compound, case, functional, remark, equilibrium charge state over the entire bandgap of amorphous InGaZnO4 [e]
gallium on the aluminum site near the interface of a-Al2O3 on a-InGaZnO4, "a-Al2O3 side, 2.0 Å from interface 2, site with 4 O nearest neighbors", TASK, one site in one model; shallow levels aren't counted, 0.00
single oxygen vacancy co-decorated with H and F near the amorphous SiO2/amorphous InGaZnO4 heterointerface, "d_int = 1.6 Å (in a-SiO2, from interface #1)", HSE06, one site in one model; shallow levels aren't counted; includes a wider rearrangement of the stack, 2